Calculated properties

Cu$_{3}$AgNb$_{2}$ in P3m1 by SevenNet-0 (machine-learned potential) → mean atomic volume 15 Å³/atom